First-principles data

interstitial N at the Σ7 (321)[-111] symmetric tilt grain boundary in CsCl-type NiAl, one solute per 0.92 nm² of boundary area / RPBE (remark: not checked against measurements) / segregation energy from an interstitial site in bulk NiAl (negative if bound) (most stable site): -1.02 eV